DFT results

Rb2AsPSe6 (Imm2); HLE16; electron effective mass: 0.74 electron masses
Pb3SnS2Se2 (R-3m, rhombohedral); PBEsol; bulk modulus: 57 GPa
HfRu2Si2 (I4/mmm, tetragonal); r2SCAN; lowest optical phonon at the zone centre (negative if imaginary): 85.31 cm⁻¹
Mo3Ni (Pm-3n), on the lattice of Ta3Ni; r2SCAN; magnetic moment: 0.00 μB per atom